{"compound": "a-InGaZnO4 (cooling rate 3 K/ps)", "system": "O atom (bonded to 1 In, 1 Ga and 1 Zn; 2.96 Å from the defect) at an O vacancy holding two H (charge +2; as one H on metal and a hydroxyl; the missing O was bonded to 1 In, 1 Ga and 1 Zn; nearest metals In at 2.0 Å, Ga at 2.0 Å, Zn at 2.5 Å, Zn at 2.9 Å and Ga at 2.9 Å)", "method": "r²SCAN", "remark": "not checked against measurements; a learned potential made the glass; without the cell's charged background, about 0.2 eV higher per unit of positive charge; with the core hole its sign may differ", "O 1s BE shift (initial state only) vs. mean O BE of the defect-free film [eV]": 0.25, "initial-state O 1s core-level binding energy shift relative to the same atom in the defect-free structure [eV]": -0.03}